DFT results

| Crystal | Space group | Case | Functional | Surface energy relative to the bulk and H2 molecules [J/m²] |
|---|---|---|---|---|
| 4H-Ge | P63/mmc | (0001) surface, 6.6 Å film, hydrogen-capped | PET-OMAD-S (machine-learned potential) | 0.268 |
| ordered Sn0.5Ge0.5 | P63mc | (10-10) slab, 11.2 Å film, hydrogen-capped | PET-OMAD-S (machine-learned potential) | 0.361 |